crystal, space group, case, functional, remark, "site preference energy (by which it's more stable than C off-centre on a vacant Al site, in the Ru-rich limit) [eV]", "site preference energy (by which it's more stable than C off-centre on a vacant Ru site, in the Ru-rich limit) [eV]"
AlRu, Pm-3m, "point defect C(i), CsCl structure, 108-atom host supercell", r2SCAN, not checked against measurements, 1.33, 1.78